According to r²SCAN+rVV10, Ta₂Pd₃Se₈ [Pbam] has a shear modulus μ of 20 GPa and an elastic modulus of 51 GPa.

According to r2SCAN, CuNi2O4 [P-1] has a shear modulus μ of 50 GPa and an elastic modulus of 135 GPa.

According to r²SCAN+rVV10, TaRuSb [F-43m] has a shear modulus μ of 79 GPa and an elastic modulus of 209 GPa.

According to r2SCAN, LiCaIr4Ge4 [P4/mmm] has a shear modulus μ of 49 GPa and an elastic modulus of 131 GPa.

According to r2SCAN, Ba₂ZnReO₆ [Fm-3m] has a shear modulus μ of 61 GPa and an elastic modulus of 160 GPa.

In experiments on Si (Fd-3m), the shear modulus is 66.6 GPa (isotropic aggregate from single-crystal elastic constants). In experiments on Si (diamond, Fd-3m), the Young's modulus is 160 GPa. At the r2SCAN level, open-framework Si (Si24) [Cmcm] shows a shear modulus μ of 52 GPa and an elastic modulus of 130 GPa.

At the r2SCAN level, Zn2GaO2N [P63mc] shows a shear modulus μ of 62 GPa and an elastic modulus of 166 GPa.

According to r²SCAN+rVV10, Hg₃Te₂S [Cc] has a shear modulus μ of 13 GPa and an elastic modulus of 36 GPa.

At the r²SCAN+rVV10 level, HgZnPb₂Sb₄ [I-4] shows a shear modulus μ of 17 GPa and an elastic modulus of 46 GPa.

According to r²SCAN+rVV10, SmIrIn2 [Cmcm] has a shear modulus μ of 35 GPa and an elastic modulus of 95 GPa.

According to r2SCAN, Hf₄C₂O [C2/m] has a shear modulus μ of 121 GPa and an elastic modulus of 301 GPa.

According to r2SCAN, Ni₅(PO₄)₄ [P-1] has a shear modulus μ of 46 GPa and an elastic modulus of 117 GPa.

According to r2SCAN, Ti₅Cr [Cmmm] has a shear modulus μ of 40 GPa and an elastic modulus of 106 GPa.

According to PBEsol, Ti₂CdC MAX phase has a shear modulus μ of 65 GPa and an elastic modulus of 166 GPa.

According to r2SCAN, ScTi₂O₅ [Cmcm] has a shear modulus μ of 73 GPa and an elastic modulus of 192 GPa.

Experiment gives Ca3Al2O6 (Pa-3) a Young's modulus of 145 GPa. At the r²SCAN+rVV10 level, Ca3Al2O6 [I4/mmm] shows a shear modulus μ of 81 GPa and an elastic modulus of 207 GPa.